DFT results

## Li2S [Pnma], -1.5% biaxial strain in the (100) plane
r2SCAN+D3(BJ) results
strain energy Es: 2.348 meV atom⁻¹
mean biaxial stress (tension positive): -1.860 GPa

## wolframite-type GaTaO4 [P2/c], -1.2% biaxial strain in the (001) plane
MACE-MPA-0+D3(BJ) (machine-learned potential) results
strain energy Es: 3.466 meV atom⁻¹
mean biaxial stress (tension positive): -4.374 GPa